First-principles data

Compound  Space group  Case  Method  Remark  Total magnetic moment per cell [Bohr magnetons]  Maximum local spin moment [Bohr magnetons]
InCrO3  R3c  Co substituting for Cr, 1 in 8  DFT-PBEsol  -  21  2.790
rhombohedral ordered WS1.5Te0.5  R3m, #160  Ga_{W} defect (next to 3 S and 3 Te), 1/8 substitution  PBE+D3(BJ)  doubtful  0.402  0.139